DFT results

AlB$_{3}$N$_{3}$P (Imm2) | r²SCAN+D3(BJ) | cell volume per atom 14.8 Å3/atom
MgLa2Pt3Zn4 (C222), Ag substituting for Zn (site 1 of 3), 1 in 12 | HSE06 | substitutional energy 0.57 eV
Ca$_{3}$PdAl$_{3}$Ge$_{2}$(10-10) surface (P-62m), 18.0 Å film | r2SCAN | DOS within ~0.2 eV of E$_{F}$ 0.481 states/eV per atom
Rh$_{2}$CuAl$_{8}$(0 1 0) surface (C2/m), 6.8 Å film | PBEsol | DOS within ~0.2 eV of E$_{F}$ 0.508 states/eV per atom
Sc$_{4}$ZrPd$_{5}$ (P4/mmm), point defect Mg$_{Sc}$ (site 2 of 2), 25% Mg | r²SCAN+SOC | DOS within ~0.4 eV of E$_{F}$ 0.656 states/eV per atom
Mg$_{3}$GeSi$_{4}$N$_{8}$ (C2), point defect V$_{Mg}^{×}$ (site 2 of 2), 32-atom cell, from the pure elements | HSE06 | E$_{form}$ 1.63 eV
TiSn$_{3}$S$_{3}$Se$_{5}$ (Pm) | rVV10 | compression modulus 35 GPa
Mg$_{3}$La$_{3}$Au$_{2}$In (P31m), point defect Zn$_{Mg}$, 1 in 9 | r²SCAN+SOC | DOS within ~0.4 eV of E$_{F}$ 0.670 states/eV per atom
MoRh$_{2}$Al (P4/mmm) | vdW-DF-cx (remark: doubtful: it includes the strain energy of another functional's geometry) | ΔE$_{f}$ -0.61 eV per atom
Eu2SiS4 (P21/m) | PBEsol+U | largest atomic spin magnetic moment 6.741 Bohr magnetons
Hf$_{4}$NbC$_{5}$(1 0 0) surface (I4/m), 14.5 Å film | PBEsol | DOS within ~0.2 eV of E$_{F}$ 0.225 states/eV per atom
Ge (P4$_{3}$2$_{1}$2), point defect Co$_{Ge}$ (site 1 of 2), 1 in 48 | r²SCAN+rVV10 | substitutional energy 2.26 eV